## α-Al2O3, complex formed by nitrogen substituting for oxygen and zinc substituting for aluminum (N_O–Zn_Al), charge 0, spin 1, about C1 symmetry, nucleus: O with 4 Al at 1.86 to 1.99 Å, 2.61 Å from the atom with the most spin
HSE06 results
principal ¹⁷O hyperfine value (smallest in size): -1.38 MHz
principal ¹⁷O hyperfine value (middle in size): -1.45 MHz
principal ¹⁷O hyperfine value (largest in size): -14.6 MHz
core-polarization part of the isotropic ¹⁷O hyperfine coupling: 3.33 MHz

## monoclinic HfO2 in No. 14, complex formed by tin substituting for hafnium and an oxygen self-interstitial (Sn_Hf–O_i), charge -1, spin 1/2, about C1 symmetry, nucleus: O with 3 Hf at 2.04 to 2.10 Å, 4.45 Å from the atom with the most spin
HSE06 results
remark: this charge is never the stable one
principal ¹⁷O hyperfine value (smallest in size): -1.87 MHz
principal ¹⁷O hyperfine value (middle in size): -2.02 MHz
principal ¹⁷O hyperfine value (largest in size): -10.8 MHz
core-polarization part of the isotropic ¹⁷O hyperfine coupling: 2.30 MHz

## cubic O3Y2, complex formed by germanium substituting for yttrium and zirconium substituting for yttrium (Ge_Y–Zr_Y), charge +1, spin 1/2, on the Y site with 6 O at a mean 2.28 Å and the Y site with 6 O at a mean 2.28 Å, about C1 symmetry, nucleus: O with 1 Ge at 1.85 Å and 3 Y at 2.34 to 2.52 Å, 1.85 Å from the atom with the most spin
HSE06 results
remark: this charge is never the stable one
principal ¹⁷O hyperfine value (smallest in size): -36.3 MHz
principal ¹⁷O hyperfine value (middle in size): -36.4 MHz
principal ¹⁷O hyperfine value (largest in size): -75.8 MHz
core-polarization part of the isotropic ¹⁷O hyperfine coupling: 9.99 MHz

## monoclinic Ga2O3, complex formed by iron substituting for gallium and lithium substituting for gallium (Fe_Ga–Li_Ga), charge 0, spin 5/2, on the Ga site with 4 O at a mean 1.84 Å and the Ga site with 6 O at a mean 2.00 Å, about C1 symmetry, nucleus: O with 1 Fe at 1.73 Å, 1 Ga at 1.87 Å and 1 Li at 1.96 Å, 1.73 Å from the atom with the most spin
HSE06 results
principal ¹⁷O hyperfine value (smallest in size): 7.17 MHz
principal ¹⁷O hyperfine value (middle in size): -7.26 MHz
principal ¹⁷O hyperfine value (largest in size): -17.1 MHz
core-polarization part of the isotropic ¹⁷O hyperfine coupling: 3.58 MHz

## tetragonal GeO2, technetium substituting for germanium (Tc_Ge), charge 0, spin 3/2, about D2h symmetry, nucleus: O with 2 Ge at 1.86 Å and 1 Tc at 1.98 Å, 1.98 Å from the atom with the most spin, mean of 2 alike
HSE06 results
principal ¹⁷O hyperfine value (smallest in size): -3.12 MHz
principal ¹⁷O hyperfine value (middle in size): 3.45 MHz
principal ¹⁷O hyperfine value (largest in size): 5.15 MHz
core-polarization part of the isotropic ¹⁷O hyperfine coupling: 1.91 MHz

## baddeleyite (O2Zr), manganese substituting for zirconium (Mn_Zr), charge -1, spin 2, about C1 symmetry, nucleus: O with 3 Zr at 2.09 to 2.19 Å and 1 Mn at 2.28 Å, 2.28 Å from the atom with the most spin
HSE06 results
principal ¹⁷O hyperfine value (smallest in size): -8.88 MHz
principal ¹⁷O hyperfine value (middle in size): -8.94 MHz
principal ¹⁷O hyperfine value (largest in size): -14.3 MHz
core-polarization part of the isotropic ¹⁷O hyperfine coupling: 1.09 MHz

## zircon-type HfO4Si, complex formed by silicon on the hafnium site and silicon on the hafnium site (Si_Hf–Si_Hf), charge +1, spin 1/2, about C1 symmetry, nucleus: O with 1 Si at 1.63 Å and 2 Hf at 2.12 to 2.28 Å, 2.8 Å from the atom with the most spin
HSE06 results
principal ¹⁷O hyperfine value (smallest in size): -0.26 MHz
principal ¹⁷O hyperfine value (middle in size): -0.38 MHz
principal ¹⁷O hyperfine value (largest in size): -13.4 MHz
core-polarization part of the isotropic ¹⁷O hyperfine coupling: 3.34 MHz

## HfO4Zr in No. 7, complex formed by lanthanum substituting for zirconium and silicon substituting for hafnium (La_Zr–Si_Hf), polar orthorhombic phase, Hf and Zr in alternate (001) planes, charge 0, spin 1/2, about C1 symmetry, nucleus: O with 1 Hf at 1.99 Å, 1 Zr at 2.05 Å and 1 O at 2.19 Å, with the most spin
HSE06 results
remark: a lower, rearranged state exists
principal ¹⁷O hyperfine value (smallest in size): 50.2 MHz
principal ¹⁷O hyperfine value (middle in size): 52.0 MHz
principal ¹⁷O hyperfine value (largest in size): -236 MHz
core-polarization part of the isotropic ¹⁷O hyperfine coupling: 82.6 MHz